Relaxed structures from a DFT study of a neutral Bi atom on Si's site in clean Si(001)-2×1

They can include metastable forms and reference structures, such as a clean host or a free molecule. Learned potentials proposed many of the starting structures, and made any amorphous part.

A slab (BiH32Si223, net moment 1 μB), relaxed in r2SCAN+rVV10 with the first 64 atoms held:
256
Lattice="15.3748 0 0 0 15.3748 0 0 0 32.5" pbc="T T F"
H 1.133 1.922 6
H 2.711 1.922 6
H 4.977 1.922 6
H 6.554 1.922 6
H 8.82 1.922 6
H 10.398 1.922 6
H 12.664 1.922 6
H 14.242 1.922 6
H 1.133 5.766 6
H 2.711 5.766 6
H 4.977 5.766 6
H 6.554 5.766 6
H 8.82 5.766 6
H 10.398 5.766 6
H 12.664 5.766 6
H 14.242 5.766 6
H 1.133 9.609 6
H 2.711 9.609 6
H 4.977 9.609 6
H 6.554 9.609 6
H 8.82 9.609 6
H 10.398 9.609 6
H 12.664 9.609 6
H 14.242 9.609 6
H 1.133 13.453 6
H 2.711 13.453 6
H 4.977 13.453 6
H 6.554 13.453 6
H 8.82 13.453 6
H 10.398 13.453 6
H 12.664 13.453 6
H 14.242 13.453 6
Si 0 1.922 6.968
Si 3.844 1.922 6.968
Si 7.687 1.922 6.968
Si 11.531 1.922 6.968
Si 0 5.766 6.968
Si 3.844 5.766 6.968
Si 7.687 5.766 6.968
Si 11.531 5.766 6.968
Si 0 9.609 6.968
Si 3.844 9.609 6.968
Si 7.687 9.609 6.968
Si 11.531 9.609 6.968
Si 0 13.453 6.968
Si 3.844 13.453 6.968
Si 7.687 13.453 6.968
Si 11.531 13.453 6.968
Si 0 0 8.327
Si 3.844 0 8.327
Si 7.687 0 8.327
Si 11.531 0 8.327
Si 0 3.844 8.327
Si 3.844 3.844 8.327
Si 7.687 3.844 8.327
Si 11.531 3.844 8.327
Si 0 7.687 8.327
Si 3.844 7.687 8.327
Si 7.687 7.687 8.327
Si 11.531 7.687 8.327
Si 0 11.531 8.327
Si 3.844 11.531 8.327
Si 7.687 11.531 8.327
Si 11.531 11.531 8.327
Si 1.922 0 9.681
Si 5.766 0 9.688
Si 9.609 0 9.68
Si 13.453 0.001 9.688
Si 1.922 3.844 9.681
Si 5.766 3.844 9.688
Si 9.609 3.844 9.68
Si 13.453 3.844 9.688
Si 1.922 7.688 9.681
Si 5.766 7.687 9.688
Si 9.609 7.687 9.681
Si 13.453 7.688 9.688
Si 1.922 11.531 9.681
Si 5.766 11.531 9.688
Si 9.609 11.531 9.68
Si 13.452 11.531 9.688
Si 1.922 1.922 11.037
Si 5.767 1.922 11.049
Si 9.609 1.922 11.036
Si 13.452 1.922 11.05
Si 1.922 5.765 11.036
Si 5.766 5.765 11.049
Si 9.609 5.765 11.036
Si 13.452 5.766 11.049
Si 1.922 9.609 11.037
Si 5.767 9.609 11.049
Si 9.609 9.609 11.036
Si 13.452 9.609 11.05
Si 1.922 13.453 11.037
Si 5.766 13.453 11.049
Si 9.608 13.453 11.035
Si 13.45 13.453 11.048
Si 0.008 1.922 12.402
Si 3.838 1.922 12.401
Si 7.696 1.921 12.402
Si 11.522 1.922 12.402
Si 0.007 5.765 12.4
Si 3.837 5.765 12.401
Si 7.696 5.765 12.402
Si 11.522 5.765 12.402
Si 0.008 9.609 12.401
Si 3.838 9.61 12.401
Si 7.696 9.609 12.402
Si 11.522 9.61 12.402
Si 0.005 13.453 12.398
Si 3.838 13.453 12.402
Si 7.696 13.453 12.401
Si 11.521 13.453 12.401
Si 3.833 0.001 13.761
Si 7.698 0 13.762
Si 11.513 0 13.76
Si 0.014 3.844 13.76
Si 3.837 3.844 13.761
Si 7.705 3.844 13.761
Si 11.521 3.844 13.762
Si 0.008 7.687 13.76
Si 3.83 7.687 13.76
Si 7.697 7.687 13.762
Si 11.513 7.687 13.76
Si 0.012 11.533 13.759
Si 3.837 11.531 13.76
Si 7.704 11.531 13.76
Si 11.519 11.532 13.761
Si 0.008 15.372 13.758
Si 5.765 0.001 15.098
Si 9.604 0 15.149
Si 1.926 3.844 15.143
Si 5.773 3.843 15.094
Si 9.614 3.843 15.149
Si 13.456 3.844 15.095
Si 1.919 7.688 15.142
Si 5.762 7.688 15.095
Si 9.605 7.687 15.148
Si 13.447 7.687 15.092
Si 1.925 11.535 15.138
Si 5.773 11.533 15.095
Si 9.612 11.532 15.148
Si 13.453 11.531 15.094
Si 1.919 15.372 15.139
Si 13.447 15.373 15.09
Si 5.773 1.924 16.446
Si 13.451 1.918 16.439
Si 5.769 5.765 16.443
Si 13.449 5.767 16.443
Si 5.766 9.61 16.442
Si 13.444 9.607 16.441
Si 5.772 13.453 16.447
Si 13.453 13.453 16.442
Si 1.919 1.918 16.506
Si 9.611 1.922 16.52
Si 1.922 5.766 16.512
Si 9.611 5.765 16.519
Si 1.913 9.614 16.504
Si 9.607 9.609 16.518
Si 1.93 13.453 16.513
Si 9.61 13.453 16.52
Si 3.879 1.912 17.825
Si 11.572 1.916 17.839
Si 15.337 1.916 17.83
Si 3.884 5.765 17.834
Si 7.651 5.765 17.843
Si 11.568 5.767 17.845
Si 15.336 5.766 17.833
Si 3.872 9.625 17.821
Si 7.648 9.611 17.843
Si 11.564 9.605 17.844
Si 15.33 9.61 17.83
Si 3.89 13.455 17.842
Si 7.653 13.456 17.848
Si 11.57 13.454 17.839
Si 15.344 13.452 17.828
Si 7.655 1.924 17.85
Si 3.938 0.004 19.201
Si 7.665 0.003 19.211
Si 3.866 3.831 19.18
Si 11.572 3.84 19.195
Si 15.291 3.839 19.184
Si 7.623 3.85 19.213
Si 3.899 7.705 19.17
Si 7.653 7.686 19.202
Si 11.592 7.685 19.214
Si 15.323 7.689 19.188
Si 3.881 11.532 19.201
Si 7.613 11.531 19.206
Si 11.568 11.53 19.196
Si 15.3 11.532 19.185
Si 11.612 15.372 19.203
Si 15.354 15.369 19.189
Si 1.887 3.832 20.426
Si 1.932 7.693 20.422
Si 1.893 11.531 20.435
Si 9.59 11.537 20.443
Si 1.962 15.372 20.434
Si 9.645 0.004 20.46
Si 9.603 3.836 20.459
Si 9.619 7.694 20.476
Si 5.768 7.732 20.636
Si 5.807 0.012 20.684
Si 5.724 3.811 20.651
Si 13.431 3.838 20.666
Si 13.472 7.682 20.675
Si 5.741 11.537 20.678
Si 13.435 11.535 20.656
Si 13.498 15.363 20.657
Si 1.862 5.764 21.737
Si 1.939 1.918 21.769
Si 9.65 1.924 21.796
Si 9.69 5.755 21.775
Si 1.923 9.607 21.763
Si 9.623 9.626 21.79
Si 1.931 13.452 21.769
Si 9.619 13.451 21.78
Si 5.538 5.786 21.938
Si 5.795 1.926 22.111
Si 13.482 1.908 22.05
Si 13.443 5.756 22.076
Si 5.765 9.616 22.09
Si 13.467 9.619 22.055
Si 13.467 13.446 22.064
Si 5.774 13.46 22.08
Si 3.745 1.817 23.325
Si 11.477 1.794 23.296
Si 0.123 2.022 23.304
Si 7.854 1.982 23.339
Si 0.089 5.654 23.308
Si 11.436 5.834 23.346
Si 3.631 5.886 23.298
Si 3.725 9.504 23.316
Si 11.455 9.53 23.312
Si 0.112 9.718 23.309
Si 7.805 9.807 23.326
Si 0.119 13.345 23.309
Si 7.807 13.345 23.316
Si 11.442 13.543 23.305
Si 3.741 13.562 23.318
Bi 7.673 5.642 23.557
Si 2.825 3.832 24.046
Si 0.979 7.686 24.043
Si 10.545 11.54 24.043
Si 8.731 15.335 24.011
Si 10.661 3.781 24.14
Si 8.855 7.923 24.118
Si 2.852 11.537 24.051
Si 0.999 15.371 24.05
Si 3.219 0 24.775
Si 0.609 3.839 24.766
Si 3.197 7.694 24.782
Si 11.052 7.714 24.799
Si 0.631 11.531 24.766
Si 8.328 11.577 24.807
Si 10.939 15.359 24.752
Si 8.499 3.524 25.074

A slab (BiH32Si223, net moment 1 μB), relaxed in r2SCAN+rVV10 with the first 64 atoms held:
256
Lattice="15.3748 0 0 0 15.3748 0 0 0 32.5" pbc="T T F"
H 1.133 1.922 6
H 2.711 1.922 6
H 4.977 1.922 6
H 6.554 1.922 6
H 8.82 1.922 6
H 10.398 1.922 6
H 12.664 1.922 6
H 14.242 1.922 6
H 1.133 5.766 6
H 2.711 5.766 6
H 4.977 5.766 6
H 6.554 5.766 6
H 8.82 5.766 6
H 10.398 5.766 6
H 12.664 5.766 6
H 14.242 5.766 6
H 1.133 9.609 6
H 2.711 9.609 6
H 4.977 9.609 6
H 6.554 9.609 6
H 8.82 9.609 6
H 10.398 9.609 6
H 12.664 9.609 6
H 14.242 9.609 6
H 1.133 13.453 6
H 2.711 13.453 6
H 4.977 13.453 6
H 6.554 13.453 6
H 8.82 13.453 6
H 10.398 13.453 6
H 12.664 13.453 6
H 14.242 13.453 6
Si 0 1.922 6.968
Si 3.844 1.922 6.968
Si 7.687 1.922 6.968
Si 11.531 1.922 6.968
Si 0 5.766 6.968
Si 3.844 5.766 6.968
Si 7.687 5.766 6.968
Si 11.531 5.766 6.968
Si 0 9.609 6.968
Si 3.844 9.609 6.968
Si 7.687 9.609 6.968
Si 11.531 9.609 6.968
Si 0 13.453 6.968
Si 3.844 13.453 6.968
Si 7.687 13.453 6.968
Si 11.531 13.453 6.968
Si 0 0 8.327
Si 3.844 0 8.327
Si 7.687 0 8.327
Si 11.531 0 8.327
Si 0 3.844 8.327
Si 3.844 3.844 8.327
Si 7.687 3.844 8.327
Si 11.531 3.844 8.327
Si 0 7.687 8.327
Si 3.844 7.687 8.327
Si 7.687 7.687 8.327
Si 11.531 7.687 8.327
Si 0 11.531 8.327
Si 3.844 11.531 8.327
Si 7.687 11.531 8.327
Si 11.531 11.531 8.327
Si 1.922 0 9.681
Si 5.766 0 9.688
Si 9.609 0 9.68
Si 13.453 0 9.688
Si 1.922 3.844 9.681
Si 5.766 3.844 9.688
Si 9.609 3.844 9.681
Si 13.453 3.844 9.688
Si 1.922 7.687 9.681
Si 5.766 7.687 9.688
Si 9.609 7.687 9.68
Si 13.453 7.687 9.688
Si 1.922 11.531 9.681
Si 5.766 11.531 9.688
Si 9.609 11.531 9.68
Si 13.453 11.531 9.688
Si 1.922 1.922 11.037
Si 5.766 1.922 11.049
Si 9.61 1.922 11.036
Si 13.453 1.922 11.05
Si 1.922 5.766 11.037
Si 5.766 5.766 11.049
Si 9.61 5.766 11.036
Si 13.453 5.766 11.05
Si 1.922 9.609 11.036
Si 5.766 9.609 11.049
Si 9.609 9.609 11.035
Si 13.453 9.609 11.049
Si 1.921 13.453 11.038
Si 5.766 13.453 11.049
Si 9.609 13.453 11.035
Si 13.451 13.453 11.048
Si 0.008 1.921 12.403
Si 3.837 1.922 12.401
Si 7.696 1.921 12.401
Si 11.523 1.922 12.402
Si 0.007 5.766 12.402
Si 3.837 5.766 12.401
Si 7.696 5.766 12.401
Si 11.523 5.766 12.402
Si 0.008 9.609 12.401
Si 3.837 9.61 12.401
Si 7.696 9.609 12.4
Si 11.523 9.61 12.401
Si 0.004 13.452 12.401
Si 3.837 13.453 12.402
Si 7.695 13.453 12.401
Si 11.522 13.453 12.401
Si 3.831 0.001 13.761
Si 7.697 -0.001 13.76
Si 11.516 0 13.76
Si 0.015 3.844 13.761
Si 3.836 3.844 13.76
Si 7.704 3.843 13.759
Si 11.523 3.844 13.761
Si 0.008 7.688 13.762
Si 3.829 7.688 13.76
Si 7.697 7.687 13.76
Si 11.516 7.688 13.76
Si 0.011 11.531 13.761
Si 3.834 11.531 13.761
Si 7.702 11.531 13.759
Si 11.52 11.532 13.76
Si 0.008 15.373 13.761
Si 5.765 -0.001 15.097
Si 9.606 -0.001 15.145
Si 13.447 0 15.095
Si 1.927 3.843 15.144
Si 5.772 3.842 15.093
Si 9.613 3.843 15.145
Si 13.456 3.844 15.096
Si 1.92 7.689 15.144
Si 5.763 7.688 15.094
Si 9.606 7.689 15.145
Si 13.448 7.689 15.096
Si 1.923 11.534 15.142
Si 5.77 11.531 15.093
Si 9.611 11.531 15.145
Si 13.451 11.529 15.096
Si 1.92 15.371 15.142
Si 5.77 1.923 16.445
Si 13.453 1.922 16.444
Si 5.767 5.765 16.44
Si 13.455 5.767 16.443
Si 5.763 9.61 16.443
Si 13.444 9.608 16.448
Si 5.766 13.45 16.444
Si 13.456 13.452 16.442
Si 1.918 1.917 16.507
Si 9.614 1.922 16.515
Si 1.921 5.767 16.512
Si 9.614 5.766 16.514
Si 1.913 9.614 16.51
Si 9.607 9.61 16.517
Si 1.927 13.452 16.517
Si 9.609 13.452 16.516
Si 3.878 1.908 17.827
Si 7.657 1.92 17.841
Si 11.569 1.925 17.842
Si 15.338 1.919 17.835
Si 3.883 5.766 17.833
Si 7.653 5.767 17.834
Si 11.571 5.767 17.839
Si 15.34 5.766 17.837
Si 3.872 9.624 17.828
Si 7.648 9.613 17.84
Si 11.558 9.605 17.849
Si 15.33 9.613 17.837
Si 3.888 13.447 17.845
Si 7.65 13.45 17.839
Si 11.57 13.453 17.834
Si 15.343 13.455 17.836
Si 15.348 -0.001 19.195
Si 3.856 3.831 19.174
Si 7.628 3.848 19.197
Si 15.302 3.841 19.191
Si 11.577 3.85 19.202
Si 3.886 7.702 19.176
Si 7.648 7.688 19.194
Si 11.593 7.679 19.213
Si 15.326 7.69 19.192
Si 3.882 11.529 19.212
Si 7.612 11.531 19.206
Si 11.575 11.535 19.199
Si 15.314 11.535 19.195
Si 3.918 15.371 19.201
Si 7.654 15.371 19.199
Si 11.617 15.373 19.194
Si 1.893 3.833 20.445
Si 1.925 7.695 20.44
Si 9.59 11.543 20.441
Si 1.95 15.369 20.449
Si 9.639 15.361 20.433
Si 9.596 3.851 20.46
Si 9.611 7.685 20.469
Si 1.903 11.529 20.458
Si 5.73 3.813 20.626
Si 5.767 7.734 20.631
Si 13.49 -0.001 20.665
Si 13.44 3.846 20.67
Si 13.471 7.683 20.675
Si 5.748 11.531 20.687
Si 13.444 11.541 20.659
Si 5.797 15.365 20.671
Si 1.861 5.766 21.747
Si 1.931 1.914 21.776
Si 9.7 1.909 21.755
Si 9.687 5.764 21.807
Si 1.931 9.605 21.782
Si 9.638 9.625 21.778
Si 1.937 13.452 21.783
Si 9.63 13.453 21.792
Si 5.514 5.775 21.909
Si 13.489 9.62 22.05
Si 5.74 1.923 22.065
Si 13.474 1.918 22.061
Si 13.442 5.764 22.081
Si 5.764 9.608 22.099
Si 5.769 13.455 22.092
Si 13.484 13.454 22.066
Si 3.727 1.811 23.331
Si 7.813 1.824 23.255
Si 11.458 1.9 23.32
Si 0.12 2.015 23.309
Si 0.09 5.665 23.311
Si 3.631 5.887 23.301
Si 3.729 9.504 23.329
Si 11.475 9.535 23.3
Si 0.123 9.714 23.318
Si 7.822 9.793 23.316
Si 0.128 13.35 23.317
Si 7.807 13.325 23.33
Si 3.739 13.556 23.327
Si 11.463 13.562 23.312
Si 11.434 5.77 23.366
Bi 7.594 5.736 23.646
Si 2.836 3.836 24.034
Si 0.977 7.686 24.048
Si 8.81 15.274 24.042
Si 1.001 15.372 24.048
Si 9.078 3.562 24.121
Si 8.97 7.953 24.113
Si 2.864 11.533 24.057
Si 10.58 11.55 24.068
Si 11.011 0.029 24.749
Si 0.622 3.841 24.752
Si 11.243 3.81 24.766
Si 3.199 7.691 24.789
Si 11.146 7.694 24.79
Si 0.64 11.531 24.767
Si 8.352 11.555 24.802
Si 3.221 15.37 24.785

A slab (BiH32Si223, net moment 1 μB), relaxed in r2SCAN+rVV10 with the first 64 atoms held:
256
Lattice="15.3748 0 0 0 15.3748 0 0 0 32.5" pbc="T T F"
H 1.133 1.922 6
H 2.711 1.922 6
H 4.977 1.922 6
H 6.554 1.922 6
H 8.82 1.922 6
H 10.398 1.922 6
H 12.664 1.922 6
H 14.242 1.922 6
H 1.133 5.766 6
H 2.711 5.766 6
H 4.977 5.766 6
H 6.554 5.766 6
H 8.82 5.766 6
H 10.398 5.766 6
H 12.664 5.766 6
H 14.242 5.766 6
H 1.133 9.609 6
H 2.711 9.609 6
H 4.977 9.609 6
H 6.554 9.609 6
H 8.82 9.609 6
H 10.398 9.609 6
H 12.664 9.609 6
H 14.242 9.609 6
H 1.133 13.453 6
H 2.711 13.453 6
H 4.977 13.453 6
H 6.554 13.453 6
H 8.82 13.453 6
H 10.398 13.453 6
H 12.664 13.453 6
H 14.242 13.453 6
Si 0 1.922 6.968
Si 3.844 1.922 6.968
Si 7.687 1.922 6.968
Si 11.531 1.922 6.968
Si 0 5.766 6.968
Si 3.844 5.766 6.968
Si 7.687 5.766 6.968
Si 11.531 5.766 6.968
Si 0 9.609 6.968
Si 3.844 9.609 6.968
Si 7.687 9.609 6.968
Si 11.531 9.609 6.968
Si 0 13.453 6.968
Si 3.844 13.453 6.968
Si 7.687 13.453 6.968
Si 11.531 13.453 6.968
Si 0 0 8.327
Si 3.844 0 8.327
Si 7.687 0 8.327
Si 11.531 0 8.327
Si 0 3.844 8.327
Si 3.844 3.844 8.327
Si 7.687 3.844 8.327
Si 11.531 3.844 8.327
Si 0 7.687 8.327
Si 3.844 7.687 8.327
Si 7.687 7.687 8.327
Si 11.531 7.687 8.327
Si 0 11.531 8.327
Si 3.844 11.531 8.327
Si 7.687 11.531 8.327
Si 11.531 11.531 8.327
Si 1.922 0 9.681
Si 5.766 0 9.688
Si 9.609 0 9.68
Si 13.453 0 9.688
Si 1.922 3.844 9.681
Si 5.766 3.844 9.688
Si 9.609 3.844 9.681
Si 13.453 3.844 9.688
Si 1.922 7.688 9.681
Si 5.766 7.687 9.688
Si 9.609 7.688 9.68
Si 13.453 7.688 9.688
Si 1.922 11.531 9.681
Si 5.766 11.531 9.688
Si 9.609 11.531 9.68
Si 13.452 11.531 9.688
Si 1.923 1.922 11.036
Si 5.766 1.922 11.049
Si 9.609 1.922 11.036
Si 1.923 5.766 11.035
Si 5.766 5.766 11.05
Si 9.609 5.766 11.035
Si 13.452 5.766 11.05
Si 1.923 9.609 11.036
Si 5.766 9.609 11.05
Si 9.609 9.609 11.036
Si 1.923 13.453 11.036
Si 5.766 13.453 11.049
Si 9.608 13.453 11.035
Si 13.451 13.453 11.049
Si 13.453 1.922 11.05
Si 13.452 9.609 11.05
Si 0.009 1.921 12.401
Si 3.837 1.922 12.402
Si 7.696 1.921 12.402
Si 11.522 1.922 12.402
Si 0.008 5.766 12.4
Si 3.836 5.766 12.402
Si 7.696 5.766 12.402
Si 11.522 5.766 12.401
Si 0.009 9.609 12.401
Si 3.837 9.61 12.402
Si 7.696 9.609 12.402
Si 11.522 9.61 12.402
Si 0.007 13.453 12.398
Si 3.837 13.453 12.402
Si 7.695 13.453 12.401
Si 11.521 13.453 12.401
Si 3.831 0 13.761
Si 7.697 -0.001 13.761
Si 11.513 0 13.76
Si 0.016 3.844 13.758
Si 3.835 3.844 13.761
Si 7.704 3.844 13.76
Si 11.521 3.844 13.761
Si 0.009 7.687 13.76
Si 3.828 7.688 13.761
Si 7.696 7.687 13.762
Si 11.512 7.688 13.76
Si 0.016 11.533 13.757
Si 3.838 11.531 13.762
Si 7.704 11.531 13.761
Si 11.519 11.532 13.762
Si 0.01 15.372 13.758
Si 9.604 -0.001 15.148
Si 1.926 3.844 15.144
Si 5.771 3.844 15.093
Si 9.612 3.844 15.148
Si 13.458 3.845 15.09
Si 1.918 7.688 15.145
Si 5.761 7.688 15.096
Si 9.604 7.688 15.148
Si 13.447 7.688 15.09
Si 1.925 11.534 15.142
Si 5.774 11.531 15.097
Si 9.611 11.531 15.149
Si 13.457 11.534 15.09
Si 1.92 15.371 15.142
Si 5.764 15.373 15.097
Si 13.448 15.373 15.089
Si 5.769 1.923 16.442
Si 13.452 1.92 16.435
Si 5.765 5.764 16.443
Si 13.451 5.767 16.438
Si 5.767 9.609 16.447
Si 13.448 9.612 16.436
Si 5.772 13.451 16.448
Si 13.456 13.454 16.44
Si 1.918 1.918 16.508
Si 9.608 1.922 16.518
Si 1.921 5.765 16.515
Si 9.607 5.766 16.519
Si 1.916 9.613 16.511
Si 9.604 9.609 16.52
Si 1.932 13.452 16.516
Si 9.609 13.453 16.52
Si 3.878 1.911 17.826
Si 7.649 1.924 17.845
Si 11.573 1.921 17.833
Si 15.333 1.918 17.831
Si 3.882 5.765 17.838
Si 7.646 5.767 17.843
Si 11.57 5.767 17.837
Si 15.333 5.767 17.834
Si 3.875 9.619 17.83
Si 11.568 9.615 17.836
Si 15.329 9.613 17.831
Si 3.892 13.446 17.847
Si 11.573 13.453 17.836
Si 15.344 13.455 17.829
Si 7.647 9.608 17.851
Si 7.653 13.45 17.85
Si 3.935 -0.001 19.198
Si 7.659 0.004 19.205
Si 11.618 0.001 19.192
Si 3.865 3.83 19.183
Si 7.61 3.849 19.206
Si 11.565 3.842 19.192
Si 15.285 3.84 19.185
Si 3.911 7.699 19.182
Si 7.65 7.682 19.211
Si 11.605 7.692 19.191
Si 15.329 7.691 19.191
Si 3.892 11.525 19.213
Si 7.615 11.527 19.214
Si 11.563 11.536 19.199
Si 15.301 11.536 19.186
Si 15.349 15.373 19.193
Si 9.648 0.006 20.436
Si 1.881 3.833 20.424
Si 9.589 3.844 20.447
Si 1.939 7.694 20.425
Si 9.642 7.706 20.447
Si 1.896 11.528 20.433
Si 1.96 15.372 20.433
Si 9.589 11.523 20.456
Si 5.801 0.001 20.681
Si 5.72 3.812 20.658
Si 13.421 3.843 20.666
Si 5.77 7.723 20.663
Si 13.47 7.691 20.668
Si 5.751 11.512 20.698
Si 13.433 11.543 20.654
Si 13.49 15.369 20.662
Si 1.862 5.763 21.739
Si 9.655 5.773 21.75
Si 1.925 1.919 21.768
Si 9.628 1.925 21.776
Si 1.929 9.608 21.77
Si 9.582 9.611 21.8
Si 1.927 13.45 21.766
Si 9.617 13.461 21.773
Si 5.572 5.765 21.977
Si 13.475 9.625 22.05
Si 5.775 1.917 22.099
Si 13.465 1.915 22.059
Si 13.441 5.767 22.07
Si 5.809 9.602 22.134
Si 5.771 13.45 22.08
Si 13.455 13.453 22.073
Si 3.732 1.809 23.326
Si 11.453 1.787 23.314
Si 0.111 2.023 23.309
Si 7.828 1.987 23.325
Si 0.085 5.658 23.309
Si 11.421 5.811 23.329
Si 3.634 5.875 23.3
Si 3.741 9.494 23.318
Si 11.455 9.585 23.285
Si 0.114 9.724 23.31
Si 0.114 13.344 23.308
Si 7.801 13.338 23.319
Si 3.736 13.552 23.315
Si 11.426 13.564 23.316
Si 7.858 9.606 23.38
Bi 7.72 5.826 23.57
Si 2.812 3.826 24.046
Si 0.973 7.69 24.046
Si 8.711 15.338 24.036
Si 10.545 3.775 24.077
Si 2.853 11.522 24.052
Si 10.507 11.561 24.058
Si 0.993 15.371 24.05
Si 10.652 7.736 24.46
Si 8.298 11.516 24.739
Si 0.595 3.84 24.77
Si 3.189 7.686 24.777
Si 0.631 11.534 24.771
Si 3.212 15.365 24.774
Si 10.927 15.366 24.785
Si 8.391 3.608 24.989
Si 8.337 7.983 25.088
